DFT results

Task: estimate the r²SCAN+U result for Fe2O5P in I4_1md, No. 109.
Answer: largest altermagnetic splitting between spin-up and spin-down bands 0.56 eV, mean altermagnetic spin-splitting energy ⟨ΔE⟩ 0.206 eV and stabilization energy of the best altermagnetic state over the best non-altermagnetic state 25.7 meV per magnetic atom

Task: estimate the r²SCAN+rVV10 result for Hf2PS2 in R-3m.
Answer: net magnetization 0.00 Bohr magnetons per atom

Task: estimate the HSE06+D3 result for BiCaO2Cl in Cmcm, No. 63.
Answer: ΔHf -2.14 eV/atom

Q: What does DFT (r2SCAN) give for NpTl2F6 in Cmcm, No. 63?
A: The calculated lowest direct bandgap is 1.59 eV.